Simulation summary

Calculations on monoclinic Co₃Ni₈ in C2/m with PBEsol yield a mean spin polarisation of a current that phonons alone scatter of 93 %, a largest spin polarisation along any direction of a current that phonons alone scatter of 95 %, a size of the mean spin polarisation of a current that phonons alone scatter of 93 % and a phonon-limited resistivity at 300 K along the best direction of 1.95 μΩ cm.
With PBEsol, we obtain for monoclinic Fe₃Ir₈ in C2/m a mean spin polarisation of a current that phonons alone scatter of 7 %, a largest spin polarisation along any direction of a current that phonons alone scatter of 19 %, a size of the mean spin polarisation of a current that phonons alone scatter of 7 % and a phonon-limited resistivity at 300 K along the best direction of 32.56 μΩ cm.
With PBEsol, we obtain for triclinic Ni₄Pt₇ in P1̄ a mean spin polarisation of a current that phonons alone scatter of -1 %, a largest spin polarisation along any direction of a current that phonons alone scatter of 16 %, a size of the mean spin polarisation of a current that phonons alone scatter of 1 % and a phonon-limited resistivity at 300 K along the best direction of 17.57 μΩ cm.
Calculations on orthorhombic Fe₅Ga₃ in Cmmm with PBEsol yield a mean spin polarisation of a current that phonons alone scatter of 76 %, a largest spin polarisation along any direction of a current that phonons alone scatter of 80 %, a size of the mean spin polarisation of a current that phonons alone scatter of 76 % and a phonon-limited resistivity at 300 K along the best direction of 22.50 μΩ cm.
With PBEsol, we obtain for hexagonal Fe₃Zn₄ in P6₃/m a mean spin polarisation of a current that phonons alone scatter of 91 %, a largest spin polarisation along any direction of a current that phonons alone scatter of 93 %, a size of the mean spin polarisation of a current that phonons alone scatter of 91 % and a phonon-limited resistivity at 300 K along the best direction of 8.38 μΩ cm.
With PBEsol, we obtain for orthorhombic ThCo₂Ni₃ in Cmmm a mean spin polarisation of a current that phonons alone scatter of 52 %, a largest spin polarisation along any direction of a current that phonons alone scatter of 53 %, a size of the mean spin polarisation of a current that phonons alone scatter of 52 % and a phonon-limited resistivity at 300 K along the best direction of 22.17 μΩ cm.
Calculations on orthorhombic Fe₁₄CoGe in Cmmm with PBEsol yield a mean spin polarisation of a current that phonons alone scatter of 68 %, a largest spin polarisation along any direction of a current that phonons alone scatter of 74 %, a size of the mean spin polarisation of a current that phonons alone scatter of 68 % and a phonon-limited resistivity at 300 K along the best direction of 19.74 μΩ cm.
Calculations on GdZn2 in Imma with PBEsol yield a mean spin polarisation of a current that phonons alone scatter of 7 %, a largest spin polarisation along any direction of a current that phonons alone scatter of 15 %, a size of the mean spin polarisation of a current that phonons alone scatter of 7 % and a phonon-limited resistivity at 300 K along the best direction of 52.54 μΩ cm.